Task: estimate the r²SCAN result for SrScGa2Al2 [P-3m1].
Answer: electrons per atom (filled shells, Sc 3d) 1.9, band centre from the Fermi level (filled shells, Sc 3d) -2.11 eV, electrons per atom (filled shells, Ga 4s) 1.1, band centre from the Fermi level (filled shells, Ga 4s) -7.17 eV, electrons per atom (filled shells, Ga 4p) 2.6 and band centre from the Fermi level (filled shells, Ga 4p) -2.90 eV